Calculated properties

compound & symmetry & system & theory & quadrupole coupling eQVzz/h of ²⁷Al [MHz] & field-gradient asymmetry η & net spin on the atom (in its Voronoi cell) [electrons] & net s spin on the atom (in its PAW sphere) [electrons] & net p spin on the atom (in its PAW sphere) [electrons] & net d spin on the atom (in its PAW sphere) [electrons] \\
\hline
wurtzite AlN & P63mc & Cr on Al's site, charge -1, spin 2, about C3v symmetry, nucleus: Al with 4 N at 1.85 to 1.91 Å, 3.08 Å from the atom with the most spin, mean of 3 alike & HSE06 hybrid DFT & -2.08 & 0.48 & 0.004 & 0.001 & 0.001 & 0.001 \\